Simulation summary

Compound; Symmetry; System; Functional; Remark; Result; experiment
AgNiIn; I4mm; (100) surface, 4.7 Å film; GGA-PBEsol; -; computed band gap 0.0 eV; -
WC-type niobium mononitride; -; (11-20) surface plane, 8.9 Å thick; RPBE; -; electron work function 3.9 eV; NbN (phase not stated): work function 3.92 eV
MgHg2S3; P3m1; -; LAK; doubtful: it includes the strain energy of another functional's geometry; ΔHf -0.6 eV/atom; -
Ca3MnO4; C2/m; (010) surface plane, 8.3 Å thick; PBE+U; -; highest spin moment of any atom 4.588 Bohr magnetons; -
Mn2FeCo; P4mm; -; GGA-PBE; -; "length of lattice vector a 2.814 Å; lattice constant c 5.779 Å"; -
ordered PbSe0.5Te0.5; R-3m; neutral tellurium interstitial (Te_i), vs. pure elements, 28 atoms/cell; GGA-PBE; doubtful: it includes the strain energy of another functional's geometry; formation energy E_f 2.7 eV; -
Hg4CdSeTe4; R3m; (11-20) surface, 9.1 Å film; r2SCAN+rVV10; doubtful: it includes the strain energy of another functional's geometry; surface formation energy 0.3 J m⁻²; -
Hf6W6BiSb3; R3; -; GGA-PBE; -; computed band gap 0.0 eV; -
CuO; -; (101) film, about 8 Å thick; PBE+D3(BJ); -; computed band gap 0.0 eV; -
CdSnS3; R-3; bismuth substituting for cadmium (Bi_Cd), on 1 of 6 sublattice sites; SCAN; doubtful: it includes the strain energy of another functional's geometry; energy of substitution 1.6 eV; -
In3AlP3As; Cm; -; GGA-PBE; -; V/N 26 Å³/atom; -
Ti2Mo2CN; I-4m2; -; PET-OMAD-S (machine-learned potential); without LO-TO splitting; highest phonon wavenumber at q = 0 (without LO–TO splitting) 761 cm^-1; -
Hf2ZrSe6; C2/m; -; rev-vdW-DF2; doubtful: it includes the strain energy of another functional's geometry; ΔHf -1.4 eV/atom; -
Ni4P2SbAsS4; P1; -; SevenNet-l3i5 (machine-learned potential); -; ΔHf -0.3 eV/atom; -
ordered Mg0.2Zn0.8Te; Cm; neutral zinc vacancy (V_Zn) (site 3 of 4), vs. pure elements, 30 atoms/cell; PET-OMat-S (machine-learned potential); -; formation energy E_f 2.2 eV; -
Na2Zn2PSb; P4mm; -; SevenNet-l3i5 (machine-learned potential); -; V/N 22 Å³/atom; -
Sc2InAl3N6; P31m; -; PET-OMat-S+D3(BJ) (machine-learned potential); -; "GH 68.62 GPa; modulus of elasticity (Hill average) 179.9 GPa; elastic modulus C11 253.4 GPa; elastic modulus C12 102.5 GPa; elastic modulus C13 109.9 GPa; elastic modulus C33 277.5 GPa"; -
In2Al3PAs4; Imm2; (010) surface plane, 8.2 Å thick; GGA-PBE; -; ionization energy 5.0 eV; -
ordered Ga0.5Al0.5N; Pmn2_1; -; GGA-PBEsol; -; "length of lattice vector a 3.146 Å; b lattice parameter 5.447 Å; lattice constant c 5.093 Å"; -
ordered AlP0.8As0.2; Imm2; (100) surface plane, 7.8 Å thick; r²SCAN; -; computed minimum direct energy gap 1.809 eV; -
Li2CuGe; F-43m; (110) surface plane, 8.5 Å thick; GGA-PBE; -; "mean nearest-neighbour distance 2.482 Å; vertical distance between the film's topmost and bottommost nuclei 6.984 Å; separation of the closest pair of atoms 2.414 Å"; -
ordered Ge0.25Si0.75O2; Immm; (010) surface plane, 9.1 Å thick; GGA-PBE; -; "mean nearest-neighbour distance 1.761 Å; vertical distance between the film's topmost and bottommost nuclei 8.462 Å; separation of the closest pair of atoms 1.688 Å"; -
Ga2NAs; P3m1; (11-20) surface plane, 3.6 Å thick; PET-MAD-S 1.6 (machine-learned potential); -; surface formation energy 0.1 J m⁻²; -
beryllium; P6_3/mmc; (11-20) surface plane, 10.2 Å thick; r²SCAN; -; near-Fermi-level density of states (DOS, window half-width ≈ 0.2 eV) 0.076 states/eV per atom; -